Calculated properties

Ru(0001), with a quarter layer of O in hcp hollows (2×2), P atom (bonded to 3 O and C) of intact adsorbed BuPO3H2, coverage 0.57 per nm² by r2SCAN ΔSCF on r2SCAN+rVV10 geometries (remark: its lab check passed, but had no case like this) => P 2p3/2 binding energy (referenced to the Fermi level, calibrated to one measured line) 133.43 eV